Computed values

a-Al2O3 (7.2 OH/nm²), reaction OH* + CF3C2H4SH → C3H4F3S* + H2O, 1.11 nm² supercell / optB88-vdW//r2SCAN+rVV10 (remark: not checked against measurements; one patch of a glass that a learned potential made; the slab has a lower form) / reaction energy (from the separated reactants to the adsorbed products) -0.96 eV / reaction energy (from the separated reactants to the separated products) -0.08 eV / desorption energy of the gaseous product 0.89 eV
loss of one H atom from adsorbed BH2 to the Mo(110) surface, leaving BH* and H* / rev-vdW-DF2 (remark: not checked against measurements) / reaction energy (each species adsorbed separately) 0.10 eV
amorphous SiO2 with one OH group to six Si (modelled as Si36O75H6), reaction Si-OH + H2 → Si-H + H2O of one molecule with one Si-OH bond, at one 1.61 Å bond picked as typical, with the attacked Si bonded to 4 O, and the leaving O to 1 H and 1 Si at an angle of 127° to the bond / PBE0-D3(BJ) on r2SCAN+rVV10 geometries (remark: the same calculation in r2SCAN+rVV10 missed its lab check on reaction energies; the glass is a bond-switching model) / reaction energy (from the free gas and the empty glass, with the by-product removed to the gas, negative if favourable) 1.03 eV
bare W(110), reaction [C2H3O2]* + Mo(cht)(CO)3 → [C2H3O2]Mo(cht)(CO)2* + CO (Mo(cht)(CO)3 = tricarbonyl(cycloheptatriene)molybdenum) at a full inhibitor layer of acetic acid (bound by AcOH → C2H3O2* + ½ H2; 7.4 per nm²), 1.48 nm² cell / rev-vdW-DF2//r2SCAN+rVV10 (remark: not checked against measurements) / reaction energy (from the separated reactants to the adsorbed products) 1.05 eV / reaction energy (from the separated reactants to the separated products) 1.20 eV
reaction CHCHCHCC* + O* → CCHCHCC* + OH* on the Ru(10-11) surface / rev-vdW-DF2 (remark: not checked against measurements) / reaction energy (each species adsorbed separately) 0.31 eV
H-terminated GaN(0001) apart from the reaction site, reaction NH2* + H* → NH3(g) (recombinative desorption) at two neighbouring top atoms (Ga-NH2 and Ga-H), θ_H = 0.75 ML, cell area 1.05 nm² / HSE06-D3(BJ)//r2SCAN+rVV10 (remark: not checked against measurements; the surface rearranged as it relaxed) / reaction energy (to the separated products) 2.95 eV / reaction energy (to the adsorbed products, before desorption) 1.17 eV / desorption energy of the gaseous product 1.78 eV
Si(001)-(2×1)-H surface with the in-plane lattice strained +1.5% from its unstrained value, reaction SiH2(g) + H* → SiH3* (insertion in a surface bond) at a surface Si atom, 2.44 nm² surface cell / ωB97M-V//r2SCAN+rVV10 (remark: not checked against measurements; a structure isn't fully relaxed) / reaction energy (from the separated reactants to the product) -2.68 eV
methylated a-SiO2 slab modeling SiOCH, bearing 2.8 Si-CH3 groups and 1.4 OH groups per nm², reaction [C2H3O2]* + RuCpEt(CO)2 → [C2H3O2]Ru(C5H5)Et(CO)* + CO (RuCpEt(CO)2 = dicarbonyl(cyclopentadienyl)(ethyl)ruthenium) at a full inhibitor layer of acetic acid (bound by AcOH + OH* → C2H3O2* + H2O; 0.7 per nm²), 1.45 nm² supercell / optB88-vdW//r2SCAN+rVV10 (remark: not checked against measurements; one patch of a glass that a learned potential made; the slab may have a lower form) / reaction energy (from the separated reactants to the adsorbed products) 1.08 eV / reaction energy (from the separated reactants to the separated products) 1.38 eV
CCHCHCCHC* → CHCCHCHC* + C* on O-precovered Rh(111) (6.0 O/nm²), surface cell area 1.01 nm² / rev-vdW-DF2 (remark: not checked against measurements) / reaction energy (each species adsorbed separately) 0.42 eV
SiBr3CH3(ads) → SiBr2CH3(ads) + Br(ads) on Si-terminated TaSi2(10-12) / r2SCAN+rVV10//rev-vdW-DF2 (remark: not checked against measurements) / reaction energy (each species adsorbed separately) -1.10 eV
surface reaction cyclo[CH(O)CHCHCHCHCHCHCH](ads) → cyclo[C(O)CHCHCHCHCHCHCH](ads) + H(ads) on Cu(111) / r2SCAN+rVV10//rev-vdW-DF2 (remark: not checked against measurements) / reaction energy (each species adsorbed separately) -0.70 eV
amorphous Si3N4, surface groups: 4.3 NH2/nm² + 4.3 NH/nm², reaction N-H* + WCl5 → N-WCl4* + HCl, 1.16 nm² supercell / HSE06-D3(BJ)//r2SCAN+rVV10 (remark: not checked against measurements; its edge-sharing tetrahedra may be unusually reactive; one patch of a glass that a learned potential made; other bonds change too; the slab has a lower form) / reaction energy (from the separated reactants to the adsorbed products) -2.51 eV / reaction energy (from the separated reactants to the separated products) -2.43 eV / desorption energy of the gaseous product 0.09 eV
H-covered Al0.25Ga0.75N(0001) surface, reaction H* + H* → H2(g) (recombinative desorption) at two neighbouring top atoms (Ga-H and Ga-H), θ_H = 0.75 ML, cell area 1.04 nm² / ωB97M-V//r2SCAN+rVV10 (remark: not checked against measurements; one random arrangement of the alloy) / reaction energy (to the separated products) 2.70 eV / reaction energy (to the adsorbed products, before desorption) 2.42 eV / desorption energy of the gaseous product 0.28 eV
SiBr2Cl* → SiBr2* + Cl* on the Si-terminated tetragonal WSi2(112) surface / RPBE//rev-vdW-DF2 (remark: not checked against measurements) / reaction energy (each species adsorbed separately) -0.26 eV
step NH3* + I* → NH2* + HI* on the Ni-terminated δ-Ni2Si(100) surface (axis setting b < a < c) / optB88-vdW//rev-vdW-DF2 (remark: not checked against measurements) / reaction energy (each species adsorbed separately) 1.64 eV
bond-breaking step that turns adsorbed NHNH into adsorbed NHN plus hydrogen adatom on N/Ti-terminated TiN(100) / rev-vdW-DF2 (remark: not checked against measurements) / reaction energy (each species adsorbed separately) 0.93 eV